r2SCAN predicts that Cu2SnTe3 [Imm2, orthorhombic] ((001)-plane biaxial strain: +1.6%) has a maximum distance from Te to its first-shell neighbors of 2.874 Å and a perpendicular strain ε_⊥ along the (001) normal of -1.909 %. r2SCAN predicts that Cd2Hg2SeS2Te [Pm, monoclinic] (uniaxial strain ∥ [010]: +2%) has a maximum distance from Te to its first-shell neighbors of 2.844 Å and an average strain perpendicular to the loading direction of -0.743 %. r2SCAN+D3(BJ) gives NbW2S4Te2 [Cm, monoclinic] (pressure: 1.5 GPa) a maximum distance from Te to its first-shell neighbors of 2.717 Å and a volume change of -3.154 %. r2SCAN gives ordered BaSe0.25Te0.75 [Pmmm, orthorhombic] ((001)-plane biaxial strain: -0.8%) a maximum distance from Te to its first-shell neighbors of 3.568 Å and a perpendicular strain ε_⊥ along the (001) normal of 0.588 %. r2SCAN gives Mg5S3SeTe [Imm2, orthorhombic] (pressure: 1 GPa) a maximum distance from Te to its first-shell neighbors of 2.720 Å and a volume change of -1.836 %. PBEsol predicts that MnTe [Cmc21, orthorhombic] has a maximum distance from Te to its first-shell neighbors of 2.665 Å. r2SCAN predicts that ordered SrSe0.8Te0.2 [Immm, orthorhombic] (uniaxial strain ∥ [001]: +2.4%) has a maximum distance from Te to its first-shell neighbors of 3.319 Å and an average strain perpendicular to the loading direction of -0.601 %. r2SCAN gives Ag2HgGeS2Te2 [C2, monoclinic] (uniaxial strain ∥ [010]: -1.5%) a maximum distance from Te to its first-shell neighbors of 2.833 Å and an average strain perpendicular to the loading direction of 0.618 %. r2SCAN gives In2Te [Cmcm, orthorhombic] ((100)-plane biaxial strain: -1%) a maximum distance from Te to its first-shell neighbors of 3.160 Å and a perpendicular strain ε_⊥ along the (100) normal of 0.761 %. r2SCAN predicts that BeZn4SeTe4 [Imm2, orthorhombic] has a maximum distance from Te to its first-shell neighbors of 2.646 Å. HSE06+D3 predicts that alpha-As2Te3 ((001)-plane biaxial strain: -2%) has a maximum distance from Te to its first-shell neighbors of 3.270 Å and a perpendicular strain ε_⊥ along the (001) normal of 1.384 %. HSE06 predicts that Cd3Zn2Se2Te3 [Imm2] (+1% biaxial strain in the (010) plane) has a maximum distance from Te to its first-shell neighbors of 2.824 Å and a perpendicular strain ε_⊥ along the (010) normal of -0.816 %. HSE06 predicts that In4S2Te3Se [P1, triclinic] ((010)-plane biaxial strain: -2%) has a maximum distance from Te to its first-shell neighbors of 2.844 Å and a perpendicular strain ε_⊥ along the (010) normal of 1.611 %. r2SCAN predicts that InGaSTe2 [Cc, monoclinic] ((001)-plane biaxial strain: -1.5%) has a maximum distance from Te to its first-shell neighbors of 2.848 Å and a perpendicular strain ε_⊥ along the (001) normal of 0.490 %. r2SCAN+D3(BJ) predicts that Hf2PtSe3STe2 [Cm] (+2% biaxial strain in the (001) plane) has a maximum distance from Te to its first-shell neighbors of 2.938 Å and a perpendicular strain ε_⊥ along the (001) normal of -1.355 %. r2SCAN+D3(BJ) predicts that Sb4Se4TeS [P2/m, monoclinic] ((001)-plane biaxial strain: -1%) has a maximum distance from Te to its first-shell neighbors of 3.095 Å and a perpendicular strain ε_⊥ along the (001) normal of 1.008 %. HSE06 predicts that Cd3ZnSe3Te [Cm, monoclinic] (uniaxial strain ∥ [100]: -0.75%) has a maximum distance from Te to its first-shell neighbors of 2.804 Å and an average strain perpendicular to the loading direction of 0.254 %. r2SCAN gives TlTeS [P1] (+0.75% biaxial strain in the (001) plane) a maximum distance from Te to its first-shell neighbors of 3.241 Å and a perpendicular strain ε_⊥ along the (001) normal of -0.828 %. r2SCAN gives Au2HgSiS3Te [Cm, monoclinic] ((001)-plane biaxial strain: +1.5%) a maximum distance from Te to its first-shell neighbors of 3.005 Å and a perpendicular strain ε_⊥ along the (001) normal of -1.919 %. PBEsol predicts that CoTe5 [P2/m, monoclinic] (pressure: 3 GPa) has a maximum distance from Te to its first-shell neighbors of 3.098 Å and a volume change of -5.260 %. r2SCAN+rVV10 gives ordered NiTe0.25S0.75 [Pm, monoclinic] (uniaxial strain ∥ [100]: +1.5%) a maximum distance from Te to its first-shell neighbors of 2.590 Å and an average strain perpendicular to the loading direction of -0.440 %. r2SCAN+D3(BJ) predicts that In2Te5 [C2/m, monoclinic] (uniaxial strain ∥ [010]: +2.25%) has a maximum distance from Te to its first-shell neighbors of 3.056 Å and an average strain perpendicular to the loading direction of -0.784 %. r2SCAN gives TeO2 [Fdd2, orthorhombic] ((001)-plane biaxial strain: +2%) a maximum distance from Te to its first-shell neighbors of 2.150 Å and a perpendicular strain ε_⊥ along the (001) normal of -1.785 %. r2SCAN predicts that Sc2Te3 [C2/c, monoclinic] (pressure: 2 GPa) has a maximum distance from Te to its first-shell neighbors of 2.908 Å and a volume change of -4.332 %.